{"formula": "K4HgAs2", "sg": "R-3m", "xc": "r2SCAN with the gap of HSE06, with independent particles", "film's extinction coefficient k at 193 nm": 1.45, "film's refractive index n at 193 nm": 1.21}
{"formula": "Sc3Pd5", "sg": "Cmcm", "xc": "r2SCAN, with independent particles", "film's extinction coefficient k at 193 nm": 2.13, "film's refractive index n at 193 nm": 1.00, "thickness for an optical density of 3 at 193 nm [nm]": 53}